Simulation summary

adsorbed Cu cluster of size n = 5 on Si(111) whose top Si atoms each carry one H (lowest-energy geometry found, no chemical reaction with the support) was studied in rev-vdW-DF2 (remark: the same calculation in r2SCAN+rVV10 missed its lab check; includes a change of depth between the clusters; a larger cell may hold a lower, longer shape; rests on an intact structure that is metastable against reacting with the surface), where its energy to split into supported clusters of 3 and 2 atoms equals 1.52 eV.